Q: What does r2SCAN meta-GGA give for Pd20Sb7 (R-3)?
A: The shear modulus is 30 GPa and the Young's modulus is 85 GPa.

Q: What does r2SCAN+U give for PbV2O7 (Pa-3)?
A: The shear modulus is 21 GPa and the Young's modulus is 56 GPa.

Q: What does r2SCAN meta-GGA give for Cs2Au3Si4O8 (P6/mmm)?
A: The shear modulus is 21 GPa and the Young's modulus is 53 GPa.

Q: What does r2SCAN meta-GGA give for CaAl2O4 (P2_1/m)?
A: The shear modulus is 100 GPa and the Young's modulus is 251 GPa.